First-principles data

reaction Me-amd* → CH3NC(CH3)NCH2* + H* on Al/Cu-terminated η2-CuAl(001) (axes b < c < a), Me-amd: N,N'-dimethylacetamidinate by optB88-vdW//rev-vdW-DF2 (remark: not checked against measurements) -> reaction energy E_rxn, non-interacting separate adsorbates 0.09 eV